DFT results

DFT (r2SCAN) run on VReSb4 (space group Cm) finished: mean Re-site bond distance (CN = 9) = 2.861 Å